Within r2SCAN with semicore states, an In atom (bonded to 5 O at 2.05 to 2.28 Å) (the lower in coupling of 2 such) in amorphous In2O3 (defect-free, quenched sample 5) (remark: such values missed their lab check, which had only other elements; a learned potential made the glass) is found to have a ¹¹⁵In NMR quadrupolar coupling parameter C_Q of -161 MHz.

the (10-13)[1-210] symmetric tilt boundary in hexagonal close-packed Ru (loaded normal to the GB at 0 K, lateral dimensions fixed, 44-site bicrystal, minimum width 2.7 Å, GB spacing 13 Å, 450 eV cutoff, strain relative to the clean bicrystal length, tension positive) was studied in RPBE, where its normal component of stress at 0% extension equals -0.4 GPa, its normal component of stress at 3% extension equals 14.0 GPa, its normal component of stress at 6% extension equals 24.7 GPa, its normal component of stress at 9% extension equals 31.7 GPa, its normal component of stress at 10.5% extension equals 33.6 GPa and its normal component of stress at 11.25% extension equals 31.7 GPa.

Within ωB97X-D3(BJ), the gas-phase reaction Ga(CH3)3 + CH3SH → Ga(CH3S)(CH3)2 + CH4 is found to have a S(products) − S(reactants) at 298 K and 1 bar of -22.7 J/(mol K) and a ZPE contribution to the enthalpy of reaction of 7.3 kJ mol⁻¹.

Within ωB97X-D3(BJ), the gas-phase reaction Ni(CH3O)Cl + CH3OH → Ni(CH3O)2 + HCl is found to have a Ni–O internuclear separation for the new bond in the first-listed product of 1.71 Å, a MBO(Ni–O) for the new bond in the first product of 1.00, a Hirshfeld stockholder charge on the first product's nickel atom of 0.43 e, a length of the newly formed H–Cl bond in the second product of 1.28 Å and a H-Cl Mayer BO (bond formed, product 2) of 0.99.

Within r2SCAN+rVV10//rev-vdW-DF2, *Hf(NH)Cl + *H → *Hf(NH) + *HCl on the mixed Hf/N-terminated HfN(100) surface (remark: the same calculation in rev-vdW-DF2 missed its lab check; freeing the products takes more than this barrier; the path's real top is probably higher; only an estimate, as no saddle converged; a reactant or product has no intact minimum) is found to have a barrier height from the separately adsorbed reactants of 3.28 eV.

Within r²SCAN, P diffusion along the Σ9 (221)[1-10] STGB in fcc Rh (remark: this method missed its lab check) is found to have a diffusion barrier of the P_RhV_Rh pair along [1-10] of 0.61 eV, a diffusion barrier of the P_RhV_Rh pair along [11-4] of 1.37 eV and an Em of the P interstitial/interstitialcy along [1-10] of 0.77 eV.

Within HSE06, the indium-antimony pair (InSn–SbSn) in rutile SnO2 (lowest-energy configuration for each charge state) (remark: the supercell may bias an open shell's anisotropy; not checked against measurements) is found to have a formation enthalpy change ΔHf of the defect (q = +1, EF = E_VBM) at -1.5% hydrostatic volumetric strain of 44 meV, a formation enthalpy change ΔHf of the defect (q = +1, EF = E_VBM) at +1.5% hydrostatic volumetric strain of -46 meV, a change in defect formation energy at -2% biaxial strain in the (001) plane for charge state +1, with the Fermi level at the VBM of 44 meV, a change in defect formation energy at +2% biaxial strain in the (001) plane for charge state +1, with the Fermi level at the VBM of -65 meV, a change in defect formation energy at -1% strain under uniaxial stress along [100], charge state +1, Fermi level at the VBM of 1 meV and a change in defect formation energy at +1% strain under uniaxial stress along [100], charge state +1, Fermi level at the VBM of -9 meV.

Within optB88-vdW on rev-vdW-DF2 geometries, an ordered monolayer of the amine C18H39N (R-NH2 → RNH2*, R = octadecyl) on clean Al(111) single-crystal surface (grafting density 3.63 molecules/nm², 1 per simulation cell) (remark: not checked against measurements; noisy by about 0.05 eV) is found to have a bare-substrate work function of 4.22 eV.

Within HSE06 on r2SCAN geometries, an In atom (bonded to 4 O; to 5 O without the defect; 3.33 Å from the defect) at interstitial H (charge -1; as a hydroxyl; nearest metals In at 2.5 Å, In at 2.7 Å, In at 2.8 Å, In at 3.2 Å and In at 3.3 Å) in amorphous In-Ga-Zn-O (In:Ga:Zn = 4:1:1) (remark: such values missed their lab check, which had only other elements; a learned potential made the glass; metals trap two of the electrons, and in HSE06 such forms are almost never as stable as charge +1; includes a lasting rearrangement of the glass) is found to have a ¹¹⁵In NMR quadrupolar coupling parameter C_Q of -270 MHz.

Within r²SCAN, BeCu (#221) ((110)[1-11] shear loading, all other σij = 0) (remark: the structure may change to another form before the highest stress) is found to have a lowest phonon frequency on a small supercell's q-grid at shear strain γ = 24.5% (zone-center acoustic modes omitted, negative for an unstable mode) of -0.74 THz.

Within r²SCAN, the boron-chlorine pair (BSi–ClC) in 4H-SiC (4H polytype, charge 0, on the C site with 4 Si at 1.88 to 1.90 Å and the Si site with 4 C at 1.88 to 1.89 Å, atom: Cl with 3 Si at 2.19 to 2.62 Å and 1 B at 2.37 Å, part of the defect) is found to have a ground-state partial charge on chlorine from Bader analysis of -0.85 e.

Within r2SCAN+rVV10//rev-vdW-DF2, the reaction WO2Cl2* + AlH2* → AlH2Cl* + WO2Cl* on W(110) (remark: the same calculation in rev-vdW-DF2 missed its lab check; a pose with a barely broken bond is lower; an earlier saddle may be higher) is found to have a barrier height from the separately adsorbed reactants of 0.16 eV.